Compound & Symmetry & Functional & Calculated band gap E$_{g}$ [eV] \\
\hline
Au$_{3}$SrGe & No. 129 & GAM & 0.00 \\